Calculations on sodium manganese aluminum oxide (NaMnAlO3) in R3m with r2SCAN+U yield an E_form of -2.5 eV/atom. With r2SCAN, we obtain for calcium aluminum oxide (CaAlO2) in P21/c an E_form of -3.0 eV/atom. Calculations on manganese molybdenum oxide (Mn2MoO6) in Pnma with r2SCAN+U yield an E_form of -2.0 eV/atom. Calculations on the La-Hf-Fe compound LaHfFe2 in P3m1 with r2SCAN yield an E_form of 0.1 eV/atom. Calculations on Cu2Ga2O5 in P-1 with r2SCAN yield an E_form of -1.4 eV/atom. Calculations on nickel cobalt tin sulfide (NiCoSnS4) in P4122 with r2SCAN+rVV10 yield an E_form of -0.5 eV/atom. Calculations on Na2OsF7 in Pnna with r2SCAN yield an E_form of -2.4 eV/atom. With r2SCAN, we obtain for Li8LuScTi4Te13 in P3m1 an E_form of -1.1 eV/atom. Calculations on strontium lutetium oxide (Sr2Lu2O5) in Pnma with r2SCAN yield an E_form of -3.4 eV/atom. Calculations on Y2C3Sb in C2/m with r2SCAN+rVV10 yield an E_form of -0.6 eV/atom. Calculations on LiCa2Cu4FeO8 in P-4m2 with r2SCAN+U yield an E_form of -1.6 eV/atom. Calculations on zirconium iron germanide (ZrFe5Ge) in P4/nmm with r2SCAN yield an E_form of -0.2 eV/atom. Calculations on Tb2SI2 in R-3m with rev-vdW-DF2 yield an E_form of -1.7 eV/atom. With r2SCAN, we obtain for potassium barium gallium germanide (K2Ba2GaGe2) in R-3m an E_form of -0.4 eV/atom. With r2SCAN+rVV10, we obtain for AlGeSe in P63mc an E_form of -0.6 eV/atom. Calculations on the Ho-Ni-Pb compound HoNiPb5 in Pm with r2SCAN yield an E_form of -0.2 eV/atom. With r2SCAN+rVV10, we obtain for cubic vacancy-ordered double perovskite Rb2TeI6 an E_form of -0.9 eV/atom. With r2SCAN, we obtain for potassium manganese gallium selenide (KMn4GaSe2) in P4/mmm an E_form of -0.7 eV/atom. With r2SCAN, we obtain for orthorhombic Ruddlesden–Popper La4Ni3O10 in Cmce an E_form of -2.7 eV/atom. Calculations on ordered InTe0.5Se2.5 in P-3m1 with r2SCAN+rVV10 yield an E_form of -0.3 eV/atom. With r2SCAN, we obtain for Mn7C in P4/mmm an E_form of 0.0 eV/atom. In the lab, CoP (Pnma) shows a formation enthalpy of -125.6 kJ/mol (298 K, relative to white phosphorus). With PBEsol, we obtain for orthorhombic CoP an E_form of -0.7 eV/atom. Calculations on Bi2IrO5(O2) in P1 with r2SCAN+rVV10 yield an E_form of -0.9 eV/atom. Calculations on Zn3TeS2 in Cc with r2SCAN yield an E_form of -0.8 eV/atom. With r2SCAN+rVV10, we obtain for magnesium zinc beryllium telluride (MgZn2Be2Te5) in Pna21 an E_form of -0.6 eV/atom. Calculations on nickel gallium antimonide (NiGa2Sb3) in P21 with r2SCAN+rVV10 yield an E_form of -0.1 eV/atom. With r2SCAN+rVV10, we obtain for zinc indium selenide (Zn2In2Se5) in C2 an E_form of -0.7 eV/atom. With r2SCAN, we obtain for GeRu2O5 in Pmn21 an E_form of -1.3 eV/atom. With r2SCAN, we obtain for copper platinum ruthenium oxide (Cu2PtRuO5) in P1 an E_form of -0.7 eV/atom. With r2SCAN, we obtain for the Re-Ru-Ir compound Re2Ru3Ir7 in Amm2 an E_form of -0.2 eV/atom. With r2SCAN, we obtain for magnesium ruthenium oxide (MgRu2O5) in C2/c an E_form of -1.5 eV/atom. Calculations on the Li-Ta-Mo-Co compound Li2TaMoCo4 in P4/mmm with PBEsol yield an E_form of 0.0 eV/atom.